Calculated properties

Task: estimate the GGA-PBEsol result for cubic Ba3GeO (Pm-3m).
Answer: Voigt–Reuss–Hill shear modulus 27.54 GPa, polycrystalline Young's modulus (Hill) 67.79 GPa, elastic stiffness c11 85.25 GPa, elastic stiffness c12 20.29 GPa, elastic stiffness c44 24.66 GPa and Poisson's ratio (Hill) 0.231

Task: estimate the r²SCAN result for an aluminum-for-zinc substitution in stannite ZnCu2GeSe4 (substituted fraction x = 1/4).
Answer: substitution energy E_sub 0.08 eV

Task: estimate the rev-vdW-DF2 result for monoclinic CdCu2SiSe3Te(010) surface (Cm) (8.2 Å thin film).
Answer: VBM depth below vacuum 5.54 eV

Task: estimate the HSE result for monoclinic Zn2SrK2Se4 (C2/m).
Answer: cell volume per atom 29.0 Å³ per atom

Task: estimate the r²SCAN result for rhombohedral Sn2RbKO3 (R-3m).
Answer: calculated bandgap energy 1.30 eV

Q: What does r²SCAN give for a neutral missing copper atom in tetragonal Cu2AgNi (P4/mmm) (supercell size: 32 atoms)?
A: The average outward relaxation of the first-neighbor shell around the defect is -0.036 Å and the max. displacement of host atoms is 0.117 Å.

Q: What does LDA give for Sn substituting for In (site 2 of 6) in In6NP4As (P3m1) (1 in 18) (remark: doubtful: it includes the strain energy of another functional's geometry)?
A: The substitution energy E_sub is 0.68 eV.

Q: What does PET-OMAD-S (machine-learned potential) give for hexagonal InPdHf (P-62m)?
A: The lowest zone-centre optic mode frequency (negative when imaginary) is 74.50 cm^-1.

Q: What does r²SCAN give for Cs substituting for Rb in RbBaBr3 (Pmmn) (1 in 6)?
A: The calculated largest gap near E_F is 4.742 eV and the calculated HOMO-LUMO energy gap ΔE_HL is 4.742 eV.

Task: estimate the vdW-DF result for an ultrathin sheet of trigonal Nb3S4 (P-3m1) (thickness of 2 layers).
Answer: work function Φ 5.81 eV

Q: What does WC give for the (010) surface of MgPt2Si2 (C2/m) (3.4 Å film)?
A: The DOS near E_F (about ±0.2 eV) is 0.585 states/eV per atom.

Q: What does HSE give for Ir substituting for Zr in BaZrO3 (I4/mcm) (1 in 6)?
A: The calculated largest gap near E_F is 1.819 eV, the calculated HOMO-LUMO energy gap ΔE_HL is 0.000 eV, the net spin magnetization integrated over the cell is 1 μB and the max. atomic spin moment m_s is 0.669 μB.
In experiments on undoped BaZrO3 (cubic perovskite, Pm-3m), the band gap is 5.33 eV.